{"compound": "bare molybdenum(110)", "system": "tricarbonyl(trimethylenemethane)ruthenium adsorbed on a full inhibitor layer of butanethiol (bound by BuSH → C4H9S* + ½ H2; 5.9 per nm²), less one molecule per cell,, 10 Pa gas pressure, 1.54 nm² cell", "method": "transition-state theory on rev-vdW-DF2//r2SCAN+rVV10", "remark": "not checked against measurements; with estimated vibrations", "log10 of the equilibrium site occupancy (fraction of sites) by the intact molecule at 250 °C, neglecting reactions": -11.2}
{"compound": "alpha-quartz SiO2", "system": "sulfur-for-oxygen substitution paired with a phosphorus-for-silicon substitution, charge +1, C1 symmetry, atom: the defect's P, with 3 O and 1 S as neighbours", "method": "HSE06 at r2SCAN's lattice", "Einstein wavenumber ν̃_E in the stiffest direction with the remaining atoms held fixed [1/cm]": 763}
{"compound": "gas-phase dissociative electron attachment e⁻ + InMe3(NMe3) → InMe2(NMe3) + CH3⁻", "method": "r2SCAN-D4//ωB97X-D3(BJ)", "remark": "not checked against measurements", "E_th (thermochemical, 0 K) [eV]": 2.68}
{"compound": "bare cobalt(0001)", "system": "reaction C4H9S* + H2O → BuSH + OH* at a full inhibitor layer of butanethiol (bound by BuSH → C4H9S* + ½ H2; 6.1 per nm²), A = 1.47 nm² per cell", "method": "r2SCAN+rVV10", "transition-state Bader charge of the reacting S atom [e]": -0.40, "transition-state Bader charge of the reacting O atom [e]": -1.17, "transition-state Bader charge of the reacting H atom [e]": 0.34}
{"compound": "gas-phase reaction VBr2 → VBr + Br", "method": "CCSD(T)//PBE0-D3(BJ)", "remark": "the program warned about an electronic state; a large T1 diagnostic", "bond strength as the dissociation enthalpy at T = 298 K [kJ/mol]": 408.6}
{"compound": "the aqueous cleavage of the Si-O bond of SiF3-OB(OH)3⁻ (a cluster model of borosilicate glass) by OH⁻", "system": "3 further explicit waters, etchant at 1 mol/L, associative path", "method": "ωB97M-V/C-PCM//B3LYP-D4", "remark": "this method missed its lab check; continuum solvation is poor at so high a charge", "free energy of adduct intermediate IM3 with respect to the isolated reactants at 25 °C [kJ/mol]": -26.1, "ΔG(isolated reactants → Si–O cleavage TS4) at 25 °C [kJ/mol]": -6.5, "product-complex free energy at 25 °C, referenced to the free reactants [kJ/mol]": -49.4}
{"compound": "(100) face of bare copper", "system": "ordered monolayer of the amine C4H11N (R-NH2 → RNH2*, R = butyl), Γ = 5.26 molecules nm⁻², 2/cell", "method": "BEEF-vdW on rev-vdW-DF2 geometries", "remark": "not checked against measurements", "energy of reaction per attached molecule starting from the unfunctionalised substrate and the gas (negative if downhill) [eV]": -0.45, "surface work function prior to functionalisation [eV]": 4.74}
{"compound": "(010) facet of YF3", "system": "reaction Y* + 3 F* + 3 C2H6(g) → Y vacancy + Y(C2H5)3(g) + 3 HF(g) at a top Y atom (originally bonded to 8 F), surface area of 1.66 nm² per cell", "method": "rev-vdW-DF2//r2SCAN+rVV10", "remark": "r2SCAN+rVV10 missed its lab check on which materials etch", "ΔE_rxn per atom removed (overall reaction) [eV]": 13.64}
{"compound": "vacancy on an O site in a stack of amorphous HfO2 with TaN(001) electrodes on both sides", "system": "1.9 Å from the outermost electrode layer at interface 2, site with 2 Hf + 1 Ta nearest neighbours, areal density 8.0×10¹³ cm⁻²", "method": "r2SCAN", "remark": "one site in one model; the defect moves or rebonds away from this site; includes a wider rearrangement of the stack; not checked against measurements", "formation energy at the Fermi energy of the electrode, using the O2 molecule as the chemical potential reference [eV]": 5.56, "gettering energy of this site's O into interior interstitial sites of the electrode (negative = favorable) [eV]": 4.53, "reaction energy for O scavenging from this site by an existing N vacancy in the electrode (negative = exothermic) [eV]": 3.64, "reaction energy for moving this site's oxygen atom to the nearer interface (negative = exothermic) [eV]": 1.35}
{"compound": "an isolated pair of neutral Ni and Pd atoms", "system": "lowest electronic state found, relative to the separate atoms", "method": "scalar-relativistic r2SCAN", "remark": "not checked against measurements", "interaction potential at an internuclear distance of 0.7 Å [eV]": 571.3, "interaction potential at an internuclear distance of 0.8 Å [eV]": 332.0, "interaction potential at an internuclear distance of 0.9 Å [eV]": 201.5, "interaction potential at an internuclear distance of 1 Å [eV]": 124.6, "interaction potential at an internuclear distance of 1.1 Å [eV]": 77.19, "interaction potential at an internuclear distance of 1.2 Å [eV]": 47.46}
{"compound": "clean alpha-Al2O3 (0001)", "system": "ordered monolayer of the amine C12H27N (R-NH2 → RNH2*, R = dodecyl)", "method": "BEEF-vdW on rev-vdW-DF2 geometries", "remark": "not checked against measurements; a small difference, which magnifies errors", "differential reaction energy per molecule from 2.56 to 3.41 molecules/nm² (negative = favorable) [eV]": -1.7, "differential reaction energy per molecule from 3.41 to 5.11 molecules/nm² (negative = favorable) [eV]": -0.9}
{"compound": "N-for-O substitution in amorphous Ga-Zn oxide with 1 Ga to every 5 Zn", "system": "E_F at CBM, vs. ½N2 and ½O2, original O-site coordination: 1 Ga (1.81 Å) + 2 Zn (1.86, 1.92 Å)", "method": "DD-PBE0", "remark": "a learned potential made the glass; not checked against measurements, and a related check on crystals missed; one site in one model; includes a lasting rearrangement of the glass", "E_f (q = +1) [eV]": 5.46}
{"compound": "the reaction CH3CH2CHCH2* → CH3CHCHCH2* + H* on Ru(0001)", "method": "optB88-vdW//rev-vdW-DF2", "remark": "the same calculation in rev-vdW-DF2 missed its lab check", "barrier height from the adsorbed reactant to the transition state [eV]": 0.39, "E_a,app (from the gas-phase reactant) [eV]": -1.07}
{"compound": "GaP", "system": "phosphorus-on-gallium antisite, charge 0, atom: P with 3 P at 2.22 Å, part of the defect", "method": "PBEsol ΔSCF on r2SCAN geometries", "remark": "such values missed their lab check, which had only other elements", "change in phosphorus 2p binding energy from its perfect-crystal value [eV]": 1.18}
{"compound": "gas-phase dissociation Ru(acac)(CO)⁻ → Ru(CO) + acac⁻", "system": "acac: acetylacetonato", "method": "ωB97M-V//ωB97X-D3(BJ)", "remark": "not checked against measurements; a ground state's spin is unsure", "dissociation energy D_0 [eV]": 2.21}
{"compound": "gas-phase dissociative ionization e⁻ + Rh(C5Me5)(C2H4) → Rh(C2H4)⁺ + C5Me5 + 2 e⁻", "method": "r2SCAN-D4//ωB97X-D3(BJ)", "remark": "not checked against measurements", "E_th (thermochemical, 0 K) [eV]": 10.44}
{"compound": "gaseous FeBr2", "method": "ωB97M-V//PBE0-D3(BJ)", "ground-state 2S+1": 5}
{"compound": "the product complex of the gas-phase protolysis Ni(CH2CHCH2)Cp + HI → Ni(CH2CHCH2)I + CpH", "system": "singlet", "method": "PBE0-D3(BJ)//ωB97X-D3(BJ)", "remark": "not checked against measurements", "enthalpy change from the free reactants at 298 K [kJ/mol]": -65.9}
{"compound": "[GeF3(OH)3]²⁻ in aqueous solution", "system": "S = 0 state in an octahedral environment", "method": "B3LYP-D4/C-PCM with no outer waters", "highest harmonic vibrational frequency [1/cm]": 3812}
{"compound": "Cl on O's site in amorphous In-Ga-Zn oxide (In:Ga:Zn = 1:2:1)", "system": "at an O site originally bonded to Ga at 1.85 Å, Zn at 1.94 Å, In at 2.27 Å, Fermi level at the conduction band minimum, against ½Cl2 and ½O2", "method": "HSE06", "remark": "a learned potential made the glass; not checked against measurements; one site in one model", "E_f (q = +1) [eV]": 1.24, "E_f (q = -1) [eV]": 2.62}
{"compound": "an O vacancy in amorphous In-Ga-Zn oxide (In:Ga:Zn = 2:3:1)", "system": "mean over samples", "method": "HSE06", "remark": "a learned potential made the glass; not checked against measurements", "macroscopic migration barrier, highest saddle on the easiest long-range path minus deepest-site energy, q = +2 [eV]": 1.56}
{"compound": "O2 adsorbed on the silicon-terminated (112) face of tetragonal MoSi2 already covered with 7.3 oxygen atoms per square nanometer", "system": "in-plane cell area 1.24 nm²", "method": "RPBE//rev-vdW-DF2", "remark": "the same calculation in rev-vdW-DF2 missed its lab check on clean surfaces; the surface itself rearranges; the layer rearranges into a lower form than its reference; an adsorbed state may be short-lived; it may split as it lands; the layer has a lower arrangement that the search missed; may include a further rebuilding of the surface", "adsorption energy, with more negative values meaning stronger binding [eV]": -2.97}
{"compound": "amorphous In-Ga-Zn oxide (In:Ga:Zn = 1:3:2)", "system": "O atom (bonded to 2 Ga and 1 Zn; 2.97 Å from the defect) at an O vacancy (charge 0; the missing O was bonded to 3 Ga; nearest metals Ga at 1.4 Å, Ga at 1.7 Å, Ga at 2.1 Å, Ga at 3.5 Å and Ga at 3.5 Å)", "method": "LAK on r2SCAN geometries", "remark": "such values missed their lab check; a learned potential made the glass", "C_Q (e²qQ/h) of ¹⁷O [MHz]": 4.95}
{"compound": "TiAl3(103) surface", "space_group": "I4/mmm", "system": "outer planes as cut: Al/Al/Ti/Al at depths of 0.0/0.6/1.1/1.7 Å, axes: 3.8 × 3.8 × 8.6 Å", "method": "RPBE//rev-vdW-DF2", "remark": "not checked against measurements", "vacuum work function [eV]": 4.2}